DFT results

We ran PBEsol on Cs2SnF6 (Fm-3m) and found that its bulk modulus B0 is 15 GPa. We ran r2SCAN on SrMg2Zn2 (I4/mmm) and found that its bulk modulus B0 is 40 GPa. When Ba2GaSbO6 (Fm-3m) is calculated with PET-MAD-S 1.6 (machine-learned potential), the bulk modulus B0 is 155 GPa. When Cd3STe2 (Imm2) is calculated with vdW-DF2, the bulk modulus B0 is 34 GPa. We ran r2SCAN on Pb2HgSe2Te (Cm) and found that its bulk modulus B0 is 28 GPa. We ran PET-MAD-S 1.6 (machine-learned potential) on SnGeSb (P-3m1) and found that its bulk modulus B0 is 19 GPa. When Zr2MoSiC4 (P3m1) is calculated with MACE-MPA-0 (machine-learned potential), the bulk modulus B0 is 160 GPa. When CdHgSSe (I-4m2) is calculated with LDA, the bulk modulus B0 is 62 GPa. We ran r2SCAN on MgTi3Ru4 (R-3m) and found that its bulk modulus B0 is 203 GPa. When Fe4Rh5Zn (P4/mmm) is calculated with MACE-MPA-0 (machine-learned potential), the bulk modulus B0 is 191 GPa. When Ni3Pb4 (R-3m) is calculated with MACE-MPA-0 (machine-learned potential), the bulk modulus B0 is 69 GPa. When TaZrCoSi2 (C2/m) is calculated with PET-OMat-S (machine-learned potential), the bulk modulus B0 is 178 GPa. When Nb7Ni (Im-3m) is calculated with PET-OMat-S (machine-learned potential), the bulk modulus B0 is 176 GPa. We ran PBEsol on Ba4AsBr5 (Immm) and found that its bulk modulus B0 is 23 GPa. When Mg6S5Te (R3) is calculated with PET-OMat-S (machine-learned potential), the bulk modulus B0 is 49 GPa. When PdAgZnGa (F-43m) is calculated with r2SCAN, the bulk modulus B0 is 131 GPa.